DFT results

| Crystal | Space group | Functional | Result |
|---|---|---|---|
| BaSrZnTeO<sub>6</sub> (01-12) surface | R-3 | r2SCAN+rVV10 | electron affinity (semilocal DFT) 1.78 eV; semilocal ionization energy 4.94 eV |
| TlIn<sub>7</sub>N<sub>8</sub> | P3m1 | hybrid DFT (HSE06) | calculated electronic band gap 0.43 eV |